Computed values

(100)-oriented orthorhombic GeSi2C2Sn surface (Imm2), d_slab = 9.3 Å
functional: PET-OMat-S (machine-learned potential)
surface energy: 1.45 J m⁻²

(11-20)-oriented trigonal ordered In0.75Al0.25N surface (P3m1), d_slab = 3.4 Å
functional: PBEsol
surface energy: 1.21 J m⁻²

(10-11)-oriented rhombohedral Au4Cu surface (R-3m), d_slab = 10.1 Å
functional: PBEsol
remark: doubtful: it includes the strain energy of another functional's geometry
surface energy: 1.51 J m⁻²
expt.: Cu0.2Au0.8 (alloy): mean surface energy = 1.14 J/m² (1123 K)

(001)-oriented monoclinic Ni3Zn2Sn2 surface (C2/m), d_slab = 4.7 Å
functional: PBEsol
surface energy: 1.18 J m⁻²

(11-20)-oriented hexagonal close-packed Ni surface, d_slab = 3.7 Å
functional: PBE
surface energy: 2.17 J m⁻²
expt.: Ni (Fm-3m): mean surface energy = 1.9 J/m² (solid-vapour, near melting point)

(010)-oriented monoclinic Sn2GeSeTe2 surface (P2_1/m), d_slab = 6.5 Å
functional: PW91
remark: doubtful: it includes the strain energy of another functional's geometry
surface energy: 0.36 J m⁻²

(001)-oriented tetragonal Cs2CdF4 surface (I4/mmm), d_slab = 22.3 Å
functional: PW91
remark: doubtful: it includes the strain energy of another functional's geometry
surface energy: 0.11 J m⁻²

(11-20)-oriented rhombohedral Ca2N surface (R-3m), d_slab = 8.9 Å
functional: WC
remark: doubtful: it includes the strain energy of another functional's geometry
surface energy: 0.89 J m⁻²

(100)-oriented orthorhombic PdNiGeSi surface (Pmn2_1), d_slab = 7.0 Å
functional: MACE-MPA-0 (machine-learned potential)
surface energy: 1.31 J m⁻²

MgO (F-43m), (110) surface, 6.5 Å film
functional: r2SCAN+D4
remark: doubtful: it includes the strain energy of another functional's geometry
surface energy: 1.54 J m⁻²
expt.: MgO (Fm-3m): mean surface energy = 1.2 J/m² (approximate)

Ga2Al3As5 (Imm2), (100) surface, 4.1 Å film
functional: SevenNet-0 (machine-learned potential)
surface energy: 0.45 J m⁻²

In2AlP2Sb (Imm2), (010) surface, 4.2 Å film
functional: PBEsol
surface energy: 0.54 J m⁻²

(001)-oriented orthorhombic LaGa2 surface (Imma), d_slab = 4.2 Å
functional: r2SCAN+D3(BJ)
remark: doubtful: it includes the strain energy of another functional's geometry
surface energy: 1.32 J m⁻²

(100)-oriented tetragonal KMgAs surface (P4/nmm), d_slab = 11.4 Å
functional: PBE
surface energy: 0.51 J m⁻²

(110)-oriented rock-salt ZnO surface (Fm-3m), d_slab = 10.6 Å
functional: PBEsol
surface energy: 1.63 J m⁻²

Hf2TaNbC4 (C2/m), (010) surface, 6.4 Å film
functional: PET-OMat-S (machine-learned potential)
surface energy: 3.12 J m⁻²

(010)-oriented monoclinic Hg6SeTe5 surface (Cm), d_slab = 13.7 Å
functional: PBE+D3
remark: doubtful: it includes the strain energy of another functional's geometry
surface energy: 0.25 J m⁻²

(001)-oriented tetragonal TaSTe surface (I-4m2), d_slab = 5.2 Å
functional: PBEsol
surface energy: 0.47 J m⁻²

wurtzite CuCl (P63mc), (10-10) surface, 9.9 Å film
functional: PET-OMAD-S+D3(BJ) (machine-learned potential)
remark: doubtful: the cells may differ in a second way, such as a distortion that only some of them made, so their differences needn't come from the stated change
surface energy: 0.14 J m⁻²

(100)-oriented tetragonal NiCuAl surface (I4mm), d_slab = 5.8 Å
functional: PBE
remark: doubtful: it includes the strain energy of another functional's geometry
surface energy: 1.81 J m⁻²

(11-20)-oriented trigonal WMoC surface (P3m1), d_slab = 4.6 Å
functional: PBEsol
surface energy: 3.50 J m⁻²

(110)-oriented L10 NiFe surface, d_slab = 10.5 Å
functional: PET-OMat-S (machine-learned potential)
surface energy: 2.48 J m⁻²

(010)-oriented monoclinic In3Sn surface (Cm), d_slab = 5.5 Å
functional: PET-OMat-S (machine-learned potential)
surface energy: 0.32 J m⁻²

(11-20)-oriented rhombohedral GaAlNP surface (R3m), d_slab = 5.3 Å
functional: LDA
surface energy: 0.97 J m⁻²

CoNiSi2 (Pmn21), (010) surface, 15.4 Å film
functional: PET-OMat-S (machine-learned potential)
surface energy: 2.35 J m⁻²

(010)-oriented monoclinic IrPtSi2 surface (P2_1/m), d_slab = 5.4 Å
functional: r2SCAN
remark: doubtful: it includes the strain energy of another functional's geometry
surface energy: 1.98 J m⁻²

(11-20)-oriented rhombohedral InAlPAs surface (R3m), d_slab = 16.3 Å
functional: r2SCAN+rVV10
remark: doubtful: it includes the strain energy of another functional's geometry
surface energy: 0.77 J m⁻²

(100)-oriented orthorhombic ordered Ta0.25Nb0.75N surface (Imm2), d_slab = 5.9 Å
functional: PBEsol
surface energy: 2.89 J m⁻²

(11-20)-oriented trigonal CdHgSSe surface (P3m1), d_slab = 6.3 Å
functional: LDA
surface energy: 0.37 J m⁻²

(0001)-oriented hexagonal WSi2 surface, d_slab = 4.4 Å
functional: rVV10
remark: doubtful: it includes the strain energy of another functional's geometry
surface energy: 2.17 J m⁻²

(100)-oriented orthorhombic ordered Ga0.5Al0.5N surface (Pmn2_1), d_slab = 4.8 Å
functional: PBE
surface energy: 2.02 J m⁻²

(010)-oriented MnP-type PdGe surface, d_slab = 5.3 Å
functional: PET-OMAD-S (machine-learned potential)
surface energy: 1.26 J m⁻²